Simulation summary

## HfTi2SiO8 (Cmm2), pressure: 1.5 GPa
HSE results
average volume per atom: 10 Å3/atom